Calculated properties

Within r²SCAN, an unsupported (111) film with a thickness of 2.84 nm, made of Al2Sc (Fd-3m, No. 227) (25 atomic layers, both faces Al-terminated and cut 1.64 Å above the next Sc layer, 300 K, current along [1-21]) (remark: not checked against measurements) is found to have a ballistic conductance per width G/W at -0.2 eV relative to the Fermi level of 17.8 G₀/nm, a ballistic conductance per width G/W at -0.1 eV relative to the Fermi level of 18.0 G₀/nm, a ballistic conductance per width G/W at +0.1 eV relative to the Fermi level of 13.4 G₀/nm and a ballistic conductance per width G/W at +0.2 eV relative to the Fermi level of 12.1 G₀/nm.

Within r²SCAN, an In atom (bonded to 5 O; to 6 O without the defect; 2.58 Å from the defect) at an O vacancy holding one H (charge -1; as H on metal; the missing O was bonded to 4 In; nearest metals In at 2.0 Å, In at 2.2 Å, In at 2.4 Å, In at 2.6 Å and Ga at 3.4 Å) in non-crystalline In-Ga oxide of metal composition In:Ga = 2:1 (remark: not checked against measurements; a learned potential made the glass; it may ionize in a larger cell; metals trap two of the electrons, and in HSE06 such forms are almost never as stable as charge +1; includes a lasting rearrangement of the glass; without the cell's charged background, about 0.2 eV higher per unit of positive charge; with the core hole its sign may differ) is found to have an initial-state contribution to the In 1s binding energy shift from the average over In atoms in the defect-free film of 0.21 eV and an In 1s binding energy shift in the initial-state approximation, relative to the same atom without the defect of 0.27 eV.

Within LAK on r2SCAN geometries, an O atom (bonded to 1 In, 1 Ga and 1 Zn at 1.81 to 2.13 Å) in amorphous InGaZnO_x (In/Ga/Zn molar ratio 2/3/1) (defect-free, quenched sample 7) (remark: such values missed their lab check; a learned potential made the glass) is found to have a C_Q(¹⁷O) of 5.04 MHz.

Ir(CH2CHCH2)3 on O-precovered Ir(211) (7.7 O/nm²) (1.82 nm² cell) was studied in optB88-vdW//rev-vdW-DF2 (remark: the same calculation in rev-vdW-DF2 missed its lab check on clean surfaces), where its adsorption energy E_ads (negative = bound) equals -2.37 eV.

Within r2SCAN+rVV10//rev-vdW-DF2, adsorbed CH3CH2CH3 → adsorbed CH3CH2CH2 + adsorbed H on θ-CuAl2(101) with Al/Cu termination (remark: not checked against measurements) is found to have a reaction energy at infinite separation of the adsorbed species of -0.05 eV.

Within HSE06 ΔSCF on r2SCAN+rVV10 geometries, an Al atom (in CH3Al; bonded to C, and to 3 O of the surface) of reacted AlMe3 (split into CH3Al (on O), CH3 (on O) and CH3CuO (with CuO from the slab, with no bond to the surface)) on clean Cu2O(111) surface (coverage 0.81 per nm²) (remark: its lab check passed, but had no case like this; another termination may be more stable; the surface is metastable, as it has a lower form; includes a rearrangement of the slab; its calibration, in a metal, may not carry over; other products may be lower) is found to have an Al 2p3/2 core-level binding energy (CLBE, from the surface's pre-adsorption vacuum level, aligned to one measured peak) of 78.44 eV.

The band of the bend of OH bonded to Ga (the lower in wavenumber of 2 such; one mode per cell) at the reacting site before the step O-H* + HfCl4 → O-HfCl3* + HCl on amorphous InGaZnO4 surface carrying 6.9 × 10¹⁴ OH/cm² (1.2 nm² cell) was studied in rev-vdW-DF2 (remark: such values missed their lab check in r2SCAN+rVV10; one small patch, and a learned potential made the glass), where its vibrational frequency in the harmonic approximation equals 824 1/cm.

Ir on In's site in bixbyite In2O3 (Ia-3) (charge +1, spin 1/2, on the In site with 6 O at a mean 2.18 Å, about Ci symmetry, nucleus: In with 6 O at 2.13 to 2.24 Å, 3.35 Å from the atom with the most spin, mean of 2 alike) was studied in PBEsol on HSE06 geometries (remark: the isotropic part lacks core polarization), where its A_iso(¹¹⁵In) equals -29.7 MHz and its axial component of the ¹¹⁵In hyperfine tensor, (A∥ − a_iso)/2 equals 0.35 MHz.